DFT results

Task: estimate the r2SCAN on HSE06 geometries result for the (N_O + F_i) complex in bixbyite In2O3 (charge -1, spin 1/2, about C1 symmetry, nucleus: In with 1 N at 2.13 Å and 5 O at 2.18 to 2.23 Å, 2.13 Å from the atom with the most spin) (remark: a lower, rearranged state exists; the isotropic part lacks core polarization).
Answer: isotropic hyperfine coupling constant a_iso for ¹¹⁵In -206 MHz and axial component of the ¹¹⁵In hyperfine tensor, (A∥ − a_iso)/2 -2.24 MHz